Computed values

NbAg3Zn2 (P4/mmm) by PET-OMat-S (machine-learned potential) → B_0 104 GPa
BiSb3P4Se4 (P1, #1), keeping the BiSb3P4S4 lattice by r2SCAN+D3(BJ) → B_0 26 GPa
Cd2Zn2Se3Te (C2, #5) by PET-MAD-S 1.6 (machine-learned potential) → B_0 50 GPa
Pb2GeHgTe4 (Cmmm) by PET-MAD-S 1.6 (machine-learned potential) → B_0 40 GPa